1. AlGa2N2P in #186, neutral v_Al, cell size N_atoms = 36: r²SCAN density of states within about 0.4 eV of the Fermi energy 0.190 states/eV per atom
2. As3Ga3Y10 in #189, neutral Ga_Y (8-fold site), cell size N_atoms = 32: PBEsol density of states within about 0.4 eV of the Fermi energy 0.757 states/eV per atom
3. Mo7W5 in #10, Pb_Mo (site 4 of 4), 1 in every 14 substituted: HSE12 density of states within about 0.4 eV of the Fermi energy 0.348 states/eV per atom
4. Al3NiPtRh in #99, Zn_Al (next to 5 Al, 4 Ni and 4 Pt), 1 in every 12 substituted: HSE06 density of states within about 0.4 eV of the Fermi energy 0.266 states/eV per atom